First-principles data

C14H4N4F6 (P-1)
functional: r²SCAN+rVV10 shifted to the HSE06 gap
refractive index at 589 nm (at 46° from a): 1.48
refractive index at 589 nm (at 39° from b): 1.98
refractive index at 589 nm (at 31° from c): 2.24

Tl4TeCl2 (I-42d)
functional: r²SCAN+rVV10
quadrupole coupling size (Cl): 2.04 MHz
highest NQR line (Cl): 1.15 MHz

YAuZnGa2 (I-4m2)
functional: DFT-r2SCAN
interband ε2 (0.5 eV): 20
interband ε2 (0.75 eV): 23
interband ε2 (1 eV): 26
interband ε2 (1.25 eV): 21
interband ε2 (1.5 eV): 14
interband ε2 (2 eV): 15

ScNi₂Au (P4/mmm, #123)
functional: DFT-r2SCAN
interband ε2 (0.5 eV): 0.68
interband ε2 (0.75 eV): 10
interband ε2 (1 eV): 23
interband ε2 (1.25 eV): 39
interband ε2 (1.5 eV): 57
interband ε2 (2 eV): 31

NaEuCoH₆ (F4̄3m, #216)
functional: DFT-HSE06
calculated band gap: 1.4 eV

K₃NaMg₂F₉ (P3̄m1, #164)
functional: DFT-HSE06
sizes of the largest moments within atomic spheres (F): 0.16 μB

Rb₂SeI₄ (I4/mmm, #139)
functional: DFT-HSE06
calculated least direct gap: 2.42 eV
calculated band gap with spin-orbit coupling: 2.29 eV
calculated least direct gap with spin-orbit coupling: 2.34 eV

DyHoGeCl₂ (P3m1, #156)
functional: DFT-HSE06
remark: 4f levels left out
calculated least direct gap: 0.90 eV

La₂Pd₆Ga (P3̄m1, #164)
functional: DFT-r2SCAN
nearest neighbours (Pd–Ga): 2.51 Å
nearest neighbours (La–Pd): 2.96 Å

Y2Co7B3 (P6/mmm)
functional: DFT-r2SCAN
log moment slope with log volume: 1.08
hydrostatic bulk modulus: 190 GPa

U₂SbO₂ (I4/mmm, #139)
functional: DFT-r2SCAN
wavelength (dip in reflectance): 480 nm
reflectance (dip in reflectance): 28 %

CoRh2 (P4/nmm)
functional: DFT-r2SCAN
interband ε2 (3 eV): 18
interband ε2 (5 eV): 4.2